DFT results

compound, system, functional, remark, quadrupole coupling C_Q of ¹⁷O [MHz]
low-density a-InGaZnO₄ model with ρ = 5.24 g·cm⁻³, "O atom (bonded to 1 In, 1 Ga and 1 Zn at 1.83 to 2.13 Å), defect-free, quenched sample 3", r2SCAN with semicore states, such values missed their lab check; a learned potential made the glass, 4.70